DFT results

We ran r²SCAN+rVV10 on CsAg3Te2 (space group C2/m) and found that its total magnetic moment per atom is 0.00 Bohr magnetons per atom. When HoBiS3 (space group R3c) is calculated with r²SCAN+rVV10 (remark: 4f moments left out), the total magnetic moment per atom is 0.00 Bohr magnetons per atom.